According to DFT (r2SCAN), an O atom (bonded to 2 In, 1 Ga and 1 Zn; 3.23 Å from the defect) at an O vacancy (charge 0; the missing O was bonded to 1 Ga and 2 Zn; nearest metals Zn at 1.5 Å, Ga at 1.7 Å, Zn at 1.9 Å, Zn at 3.2 Å and Zn at 3.5 Å) in a-InGaZnO4 (cooling rate 3 K/ps) (remark: not checked against measurements; a learned potential made the glass; with the core hole its sign may differ) has an O 1s binding energy shift without final-state effects, relative to the O average in the defect-free film of -0.23 eV and an initial-state O 1s core-level shift (CLS) from the same atom's binding energy in the pristine structure of -0.09 eV.